Q: What does DFT-PBEsol give for t-HfO2:Nd (P42/nmc) with 6.25% Nd on the cation sublattice and 1.56% charge-compensating V_O on the O sublattice (stress-free, one quasi-random Hf30Nd2O63 cell) (remark: not checked against measurements; the tetragonal cell is distorted, and is tetragonal only on average)?
A: The shortest edge of the pseudocubic cell is 5.099 Å, the middle edge of the pseudocubic cell is 5.103 Å and the longest edge of the pseudocubic cell is 5.142 Å.

Q: What does DFT-PBEsol give for a 4-atom Rh cluster on α-cristobalite SiO2(101) at 4.9 F nm⁻² (lowest form found, unreacted with the surface) (remark: the same calculation in r2SCAN+rVV10 missed its lab check; an atom lies within the surface; rests on an intact structure that is metastable against reacting with the surface; a cluster changed between flat and heaped in this method; the flat form isn't level)?
A: The binding energy per atom against isolated adatoms (positive if bound) is 1.99 eV and the energy to detach one atom as an isolated adatom is 3.61 eV.